Calculated properties

double perovskite lanthanum magnesium titanate, Ti on the Mg site
functional: r2SCAN with HSE06 band edges
FWHM at 300 K of the luminescence from hole capture by a centre of charge +1: 0.57 eV

L12 scandium trialuminide (space group Pm3̄m), lanthanum dissolved at low concentration
functional: r2SCAN
remark: it replaces Sc; with a chemical potential of -1.92 eV for the replaced atom
heat of solution ΔH_sol from the pure element: -0.63 eV